Calculated properties

Crystal & Symmetry & Functional & Heat of formation [eV atom⁻¹] \\
\hline
Nb2Ni2GeSi & Pmc21 & GGA-PBEsol & -0.69 \\
HgCd₅O₆ & C2/m, No. 12 & rev-vdW-DF2 & -1.03 \\